Computed values

Task: estimate the PBE0-D3(BJ)//ωB97X-D3(BJ) result for the gas-phase dissociative ionization e⁻ + Rh(Me-amd)(cod) → Rh(cod) + Me-amd⁺ (rearranged) + 2 e⁻ (Me-amd: N,N'-dimethylacetamidinato, cod: 1,5-cyclooctadiene) (remark: not checked against measurements).
Answer: thermochemical reaction threshold ΔE(0 K) 11.93 eV

Q: What does ωB97M-V//ωB97X-D3(BJ) give for the gas-phase dissociative ionization e⁻ + GeMe3(SiMe3) → GeMe3 + SiMe3⁺ + 2 e⁻ (remark: not checked against measurements)?
A: The thermochemical reaction threshold ΔE(0 K) is 9.33 eV.

Task: estimate the PBE0-D3(BJ)//ωB97X-D3(BJ) result for the gas-phase dissociative electron attachment e⁻ + MeOCH2CH2OMe → CH3OCH2CH2⁻ (as loosely held pieces) + OCH3 (parent molecule: 1,2-dimethoxyethane) (remark: not checked against measurements).
Answer: thermochemical reaction threshold ΔE(0 K) 2.49 eV

Task: estimate the r2SCAN-D4//ωB97X-D3(BJ) result for gas-phase dissociative attachment (e + Ir(SiH3)(CO) → SiH3 + Ir(CO)⁻) (remark: not checked against measurements).
Answer: thermochemical reaction threshold ΔE(0 K) 1.57 eV